Computed values

La4PtIn3 [Pmm2] by r2SCAN+rVV10 -> cell volume per atom 30 A^3/atom
ordered Mg$_{0.2}$Cd$_{0.2}$Zn$_{0.6}$S [R3m] by DFT-PBEsol -> cell volume per atom 21 A^3/atom
B$_2$GaNP$_2$ [P3m1] by DFT-PBEsol -> cell volume per atom 12 A^3/atom
CaCuSi$_3$ [I4mm] by DFT-r2SCAN -> cell volume per atom 17 A^3/atom
MgRu$_4$Zr [F-43m], biaxial ε$_∥$ = +3%, (001) plane by PET-OMAD-S (machine-learned potential) -> cell volume per atom 16 A^3/atom
SbBPAs [Pmm2] by PET-OMat-S (machine-learned potential) -> cell volume per atom 22 A^3/atom
Zn3AsClI2 [Pm, No. 6] by DFT-r2SCAN -> cell volume per atom 29 A^3/atom
NbFeSb [F-43m], -3% biaxial strain in the (001) plane by DFT-PBEsol -> cell volume per atom 16 A^3/atom